Formula; Symmetry; System; Functional; Substitution energy [eV]
Mg6ZnAl; P-6m2; Sn substituting for Al, 1 in 6; r²SCAN; -0.34